1. Al₅Cd₃ (space group P2/m): LAK DOS near EF (about ±0.2 eV) 0.331 states/eV per atom
2. Cu₃Ir (space group Pmm2): BLYP DOS near EF (about ±0.2 eV) 0.757 states/eV per atom, Fermi-surface average of vF 3.715 10⁵ m/s
3. Ag₂Li₃ (space group P4/mmm): PBEsol+SOC DOS near EF (about ±0.2 eV) 0.317 states/eV per atom
4. ordered Ta₀.₇₅Nb₀.₂₅C (space group I4/mmm), -2.25% axial strain in the [100] direction: r2SCAN DOS near EF (about ±0.2 eV) 0.296 states/eV per atom
5. TaAgO3 (space group Pm-3m): LAK DOS near EF (about ±0.2 eV) 1.198 states/eV per atom
6. RuBiO₃ (space group R3c), -0.75% axial strain in the [0001] direction: PBEsol DOS near EF (about ±0.2 eV) 0.675 states/eV per atom
7. 1T-MoS2 (space group P-3m1): PBE DOS near EF (about ±0.2 eV) 0.417 states/eV per atom
8. AgHf₃ (space group Pm-3m): PBE DOS near EF (about ±0.2 eV) 1.467 states/eV per atom